DFT results

* AlLaO3 (No. 74): SevenNet-l3i5 (machine-learned potential) total energy with respect to the I4/mcm structure -0.83 meV/atom